{"formula": "Zn3Cd3S5Se", "sg": "P1, no. 1", "xc": "r²SCAN", "formation energy [eV per atom]": -0.86}
{"formula": "ZrVFe2Ir2Ga2", "sg": "P-4m2", "xc": "r²SCAN", "formation energy [eV per atom]": -0.44}
{"formula": "La5P4Sb", "sg": "C2/m, no. 12", "xc": "PET-OMat-S (machine-learned potential)", "formation energy [eV per atom]": -1.50}
{"formula": "Cu4Al", "sg": "I4/m", "xc": "PET-OMat-S (machine-learned potential)", "formation energy [eV per atom]": -0.15}